Calculated properties

| formula | symmetry | theory | result |
|---|---|---|---|
| trigonal K₂SO₃ (potassium sulfite) | P3̄m1, no. 164 | r²SCAN | hole effective mass m_h* in the (001) plane 6.7 m_e; hole effective mass along c 27 m_e |
| BaCrF4 | I4/mcm | r2SCAN+U | hole effective mass m_h* in the (001) plane 15 m_e |
| monoclinic Cs₂Ac₂PuO₆ | C2/m, no. 12 | r²SCAN | hole effective mass along b 21 m_e; hole effective mass along a direction 16° from [101̄] 32 m_e |
| monoclinic C₃H₅BrCuN₃S | P2₁/c, no. 14 | r2SCAN+rVV10 | m_h* (⊥ bc plane) 41 m_e |
| tetragonal Sr₄PSe₂Cl | I4/mmm, no. 139 | r2SCAN+rVV10 | hole effective mass m_h* in the (001) plane 0.57 m_e; hole effective mass along c 1.4 m_e |
| tetragonal Sr₃MnTiO₇ | I4mm, no. 107 | r2SCAN+U | hole effective mass m_h* in the (001) plane 3.2 m_e; hole effective mass along c 1.8 m_e |
| monoclinic Ce₃OsI₃ | P2₁/m, no. 11 | r2SCAN+rVV10 | hole effective mass along b 6.3 m_e; hole effective mass along c 14 m_e; m_h* (⊥ bc plane) 32 m_e |
| monoclinic Bi₂SnS₄ | C2/m, no. 12 | r2SCAN+rVV10 | effective hole mass along a direction tilted 26° from the normal to the a–b plane 0.16 m_e; hole effective mass along b 0.63 m_e; hole effective mass along a direction 7° from [101̄] 2.0 m_e |